Computed values

Calculations on the reaction AlI* + H* → Al* + HI* on Al/Co-terminated CoAl(110) with RPBE//rev-vdW-DF2 (remark: this method puts whole depositions too far uphill) yield a ΔE_rxn (species adsorbed separately) of 2.39 eV.
With optB88-vdW//rev-vdW-DF2, we obtain for C6H6 adsorbed on Si-terminated C54-TiSi2(111) precovered with 17.6 Si per nm² (1.82 nm² cell) (remark: the same calculation in rev-vdW-DF2 missed its lab check on clean surfaces; the layer is metastable; the clean surface's cell may differ in width) an adsorption energy difference from the bare surface (positive if weaker) of 0.01 eV.
Calculations on an O atom (neighbours Ga at 1.85 Å (which has 4 O), Ga at 1.92 Å (4 O), Ga at 1.96 Å (5 O); 2.21 Å from the defect) at an O vacancy (charge +2; the missing O was bonded to 3 Ga; nearest metals Ga at 2.0 Å, Ga at 2.2 Å, Ga at 2.4 Å, Zn at 3.1 Å and Ga at 3.1 Å) in a-Ga-Zn-O (cation ratio Ga:Zn = 2:1) with r2SCAN (remark: such values missed their lab check; a learned potential made the glass) yield a ¹⁷O C_Q of 5.91 MHz and an electric-field-gradient (EFG) asymmetry η of 0.16.
With r2SCAN, we obtain for a Zn atom (with a share of the trapped electrons; neighbours O at 1.89, 1.98 and 2.04 Å; nearest metal Ga at 2.38 Å; 3.44 Å from the defect) at an O vacancy holding one H (charge -1; as H on metal; the missing O was bonded to 1 In, 2 Ga and 1 Zn; nearest metals Zn at 1.8 Å, In at 2.2 Å, Ga at 2.4 Å, Ga at 3.1 Å and Zn at 3.4 Å) in a-InGaZnO (In:Ga:Zn = 1:2:1) (remark: not checked against measurements; a learned potential made the glass; it may ionize in a larger cell; metals trap two of the electrons, and in HSE06 such forms are almost never as stable as charge +1; without the cell's charged background, about 0.2 eV higher per unit of positive charge; with the core hole its sign may differ) a Zn 1s BE shift (initial state only) vs. mean Zn BE of the defect-free film of 0.11 eV and a change in the atom's initial-state Zn 1s binding energy on introducing the defect of 0.23 eV.
With PBE0-D3(BJ)/SMD//B3LYP-D4, we obtain for the aqueous cleavage of the Si-O bond of Si(OH)3-OB(OH)3⁻ (a cluster model of borosilicate glass) by water (associative reaction in pure water with 3 more waters included explicitly) (remark: this method missed its lab check; the change with temperature is unreliable) a log10 of the Eyring rate constant per bond (s⁻¹) in pure water at 80 °C of -2.9 and a log10 of the Eyring rate constant per bond (s⁻¹) in pure water at 160 °C of -2.0.
With PBEsol on HSE06 geometries, we obtain for copper replacing titanium in tetragonal strontium titanate (I4/mcm) (charge -1, spin 1, about C1 symmetry, nucleus: Cu with 6 O at 1.97 to 2.00 Å, part of the defect and with the most spin) (remark: some of the distortion may be the host's own) a Voronoi atomic spin population ρ of 0.916 electrons.
With r2SCAN, we obtain for Sn substituting for Al at the Σ5 (310)[001] symmetric tilt grain boundary in CsCl-type NiAl (one solute atom per 0.78 nm²) (remark: not checked against measurements) an energy change on moving the solute from a substitutional site in bulk NiAl to the most stable segregation site of -0.89 eV.
Calculations on bis(ethylcyclopentadienyl)ruthenium adsorbed on a full inhibitor layer of acetylacetone (enol) (bound by Hacac → C5H7O2* + ½ H2; 2.7 per nm²), less one molecule per cell, on bare Cu(111) (1.48 nm² cell) with optB88-vdW//r2SCAN+rVV10 (remark: not checked against measurements; the inhibitors move aside, over an unknown barrier) yield an adsorption energy for molecular (undissociated) adsorption, negative if favourable of -1.12 eV.
With rev-vdW-DF2, we obtain for the reaction Ru(acac)3* → Ru(acac)2* + acac* on Ru(0001) precovered with 7.5 H per nm² (1.59 nm² cell, acac: acetylacetonate) (remark: DFT didn't follow the whole path) a breaking Ru-O bond distance at the TS of 2.09 Å, an absolute value of the transition-state imaginary frequency, frozen slab of 11 cm-1, a net Bader charge on the adsorbate in the activated complex of -1.19 e and a zero-point energy contribution to the forward activation barrier of -0.01 eV.
With HSE06 on r2SCAN geometries, we obtain for a Zn atom (bonded to 4 O at 1.91 to 2.13 Å) in a-InGaZnO (In:Ga:Zn = 4:2:3) (non-defective cell, melt-quench realization 2) (remark: such values missed their lab check; a learned potential made the glass) a ⁶⁷Zn C_Q of 32.5 MHz.
Calculations on wurtzite AlN with Sc on 33.3% of the cation sites ((0001) film at -1% biaxial strain, one quasi-random Al32Sc16N48 cell) with LDA (remark: the same calculation in r2SCAN+rVV10 missed its lab check) yield a high-frequency dielectric constant perpendicular to the c axis of 5.34 and a high-frequency dielectric constant parallel to the c axis of 5.62.
With r2SCAN+rVV10, we obtain for GaN with 50% cation-site Sc doping in the layered-hexagonal (h-BN-type) phase, layers held planar (εxx = εyy = +3% referred to the wurtzite phase's (0001) plane, one SQS realization, Ga24Sc24N48) (remark: not checked against measurements) an energy relative to the wz film of 60.6 meV per formula unit.
Calculations on HCl adsorbed on TiN(111), with a full layer of O in the places of the next N (coverage 1.08 per nm², intact) with vdW-DF2 (remark: not checked against measurements; an idealized termination) yield a binding energy to the surface (negative if bound) of -0.19 eV.
With PBEsol + Landauer transport, we obtain for the hcp Ru(0001) / Mo-terminated A15 Mo3Si(001) junction (stack order bottom → top, 15:4 coincidence-lattice match, strained by at most 1.1%, twist angle 14° between consecutive crystals' close-packed rows) (remark: the same calculation in r2SCAN missed its lab check on sharp joins of pure metals; an idealized interface; may not be converged) a specific resistance (resistance × area) of 1.25 fΩ m², a mean electron reflection probability for incidence from the lower Ru of 72.5 %, a mean interface reflection probability for electrons from the upper Mo3Si of 42.0 % and an area-normalised Landauer conductance, G/A of 0.4599 ×10¹⁵ S/m².
With DD-RSH-CAM (Thomas-Fermi range), we obtain for amorphous InGaZnO4 of low density (4.75 g/cm³) (remark: a learned potential made the glass; this method's gaps are too wide, to judge by measurements; larger cells give narrower gaps) a calculated energy gap including band-tail states of 4.91 eV.
Calculations on the aqueous cleavage of the Si-Si bond of SiH-Si at a corner of a ten-atom cage cut from silicon and capped with H, as on a (111) face (a cluster model of silicon) by F⁻ (extra explicit waters: 3, etchant: 1 M, mechanism: associative) with r2SCAN-D4/SMD//B3LYP-D4 (remark: this method missed its lab check) yield a ΔG of the reactant complex vs. separated reactants (25 °C) of 31.2 kJ mol⁻¹, a Gibbs free energy change at 25 °C from the separated reactants to transition state 1 (Si-F bond-forming step) of 73.6 kJ mol⁻¹, a Gibbs free energy of the first intermediate (adduct) relative to the separated reactants at 25 °C of 56.0 kJ mol⁻¹, a ΔG of the second intermediate vs. separated reactants (bond broken, new group bound to the center, 25 °C) of 94.2 kJ mol⁻¹, an INT3 free energy at 25 °C referenced to infinitely separated reactants (after bond scission, with a new group on the reaction center) of 106.8 kJ mol⁻¹ and a relative Gibbs energy of TS4 (hydrogen transfer, 25 °C, separated reactants taken as zero) of 100.2 kJ mol⁻¹.
Calculations on the MoSi2(110)/TaN(111)/MoSi2(110) trilayer (C11b MoSi2, 3 atomic layers of Ta-terminated rock-salt TaN) (stack listed bottom to top, 3:7:3 surface unit cells, maximum strain 3.3%, twist between close-packed rows of successive crystals 19° then 19°) with r2SCAN + Landauer transport (remark: this method missed its lab check on sharp joins of pure metals; an idealized interface; sensitive to the cell, as the crystal has few channels) yield a specific resistance (resistance × area) of 17.6 fΩ m², a R̄ of 67.3 % and an area-normalised Landauer conductance, G/A of 0.03829 ×10¹⁵ S/m².
Calculations on polar orthorhombic (Pca21) HfO2 with La on 3.12% of the cation sites and F on 1.56% of the anion sites (stress-free, one quasi-random Hf31LaO63F cell, uniform polarization reversal with the polar and spacer layers swapping roles) with r2SCAN+rVV10 yield a transition-state volume per cation of 35.59 Å3 and a calculated bandgap energy (at the transition state) of 5.4 eV.
Calculations on the band of the N-H stretch of weakly hydrogen-bonded NH bonded to two Si (one mode per cell) on amorphous Si3N4 with 4.3 NH2 and 4.3 NH per nm² (1.2 nm² cell) with r2SCAN+rVV10 (remark: such values missed their lab check in r2SCAN+rVV10; one small patch, and a learned potential made the glass; rough for a hydrogen-bonded group) yield an anharmonic wavenumber ν̃_anh (Morse approximation) of 3290 cm-1.
With rev-vdW-DF2, we obtain for C2H4 adsorbed on Si-terminated TaSi2(10-12) (remark: this method missed its lab check) a ΔE_ads (negative for stable adsorption) of -1.06 eV and a formation energy (reference species: CH4(g), H2(g)) of 1.30 eV.
Calculations on the elementary step *N2H4 → 2 *NH2 on Rh(111) in the presence of 2.0 preadsorbed CH2CHCH2 species per nm² (slab cell with a surface area of 1.01 nm²) with optB88-vdW//rev-vdW-DF2 (remark: the same calculation in rev-vdW-DF2 missed its lab check on clean surfaces' barriers; any barrier to entering the layer is left out) yield an apparent activation barrier, referenced to the gas-phase reactant of -0.91 eV.
With r2SCAN, we obtain for a dangling bond of Ge3≡Ge• type near the Ge(001)/GeO2 interface (model 2) (z = 0.0 Å into Ge, with z = 0 at interface 2) (remark: one site in one model; shallow levels aren't counted) a q for all EF within the Ge band gap of -1 e.
With B3LYP-D4/C-PCM, we obtain for the third intermediate in the aqueous cleavage of the Si-N bond of Si(NH2)2-NH in the ring Si(NH2)2NH(SiH2NH)2 (a cluster model of silicon nitride) by HF (3 further explicit waters, etchant at 1 mol/L, associative path; at this point: adduct) a Si(central)–N(leaving) bond length of 1.749 Å, a Si–F distance to the incoming group of 1.719 Å and an angle of the new bond relative to the bond to the leaving group of 92 degrees.
With CCSD(T)//ωB97X-D3(BJ), we obtain for gaseous POBr2 (name: dibromooxophosphorus) (remark: not checked against measurements) a vertical ionization potential of 9.55 eV, an adiabatic ionization energy (AIE) of 8.59 eV, an EA (vertical) of 2.87 eV, an EA_adiab of 3.80 eV and a first VDE of the corresponding monoanion of 4.34 eV.
Calculations on gaseous HfCl3(StBu) (name: (tert-butanethiolato)trichlorohafnium) with ωB97M-V//ωB97X-D3(BJ) (remark: not checked against measurements) yield a vertical ionization potential of 9.35 eV, an adiabatic ionization energy (AIE) of 8.93 eV, an EA (vertical) of 0.81 eV, an EA_adiab of 1.10 eV and a first VDE of the corresponding monoanion of 1.71 eV.
Calculations on atomic C on the Si-terminated tetragonal WSi2(112) surface (1.2 carbon atoms per square nanometre, energetically most favourable site) with BEEF-vdW on rescaled rev-vdW-DF2 geometries (remark: the same calculation in rev-vdW-DF2 missed its lab check on pure metals) yield a ΔE_ads(C) vs. CH4(g) − 2 H2(g) (< 0 exothermic) of 2.17 eV.
Calculations on one impact of a neutral 15 eV He atom on pristine W(100) (incidence along the surface normal, impact parameters of 1.81 Å and 1.89 Å with respect to two first-layer W atoms, surface temperature 0 K, depth counted downward from the top host atom) with r2SCAN molecular dynamics (remark: one trajectory, not a mean) yield a depth of the incident particle at 16.3 fs of 0.85 Å, a depth of the incident particle at 19.9 fs of 1.40 Å, a depth of the incident particle at 46.5 fs of 5.55 Å, a depth of the incident particle at 56.4 fs of 5.71 Å, a depth of the incident particle at 124.6 fs of 5.40 Å and a depth of the incident particle at 195.7 fs of 5.62 Å.
With rev-vdW-DF2, we obtain for the band of the antisymmetric N-C stretch of CH3 bonded to N (mixed with the bend of OH bonded to two Al; rock of CH3 bonded to N; one mode per cell) at the reacting site after the step O-H* + SiMe2(NMe2)2 → O-SiMe2(NMe2)* + HNMe2 on surface-hydroxylated α-Al2O3(0001) with bridge-bonded OH at an areal density of 15.3 nm⁻² (1.4 nm² per periodic cell) (remark: not checked against measurements; the product may have lower forms) an infrared intensity per cell for polarization perpendicular to the surface of 0.2 km/mol.
Calculations on gaseous GeMe3(SiCl3) (name: trimethyl(trichlorosilyl)germane) with ωB97M-V without VV10//ωB97X-D3(BJ) yield a magnitude of the dipole moment of 2.82 D.
With RPBE//rev-vdW-DF2, we obtain for N2 adsorbed on Si-terminated CoSi2(111) with 16.1 × 10¹⁴ atoms/cm² of predeposited Si (slab cell with a surface area of 1.12 nm²) (remark: the same calculation in rev-vdW-DF2 missed its lab check on clean surfaces) a ΔE_ads (negative for stable adsorption) of 0.05 eV and an adsorption energy difference from the bare surface (positive if weaker) of 0.01 eV.
Calculations on one Re atom on free-standing pristine monolayer InSe (where it lands, in a periodic sheet of 64 atoms) with r2SCAN+rVV10 (remark: the spin state depends on the k-mesh) yield an ε_HOMO relative to E_vac on the atom's side of -4.22 eV and a LUMO level, with the atom-side vacuum level as zero of -3.97 eV.
With PBE0-D3(BJ)/SMD//B3LYP-D4, we obtain for the aqueous cleavage of the Ge-H bond of GeH(GeH3)2-H (a cluster model of germanium) by OH⁻ (6 further explicit waters, etchant at 1 mol/L, direct path with no adduct) (remark: this method missed its lab check) a ΔG of the reactant complex vs. separated reactants (25 °C) of 26.7 kJ mol⁻¹, a G(intermediate) − G(separated reactants) at 25 °C (bond broken, new group on the center) of 109.8 kJ mol⁻¹, a G(TS2) − G(separated reactants) for H transfer at 25 °C of 109.7 kJ mol⁻¹ and a Gibbs free energy of the product complex relative to the separated reactants at 25 °C of 27.0 kJ mol⁻¹.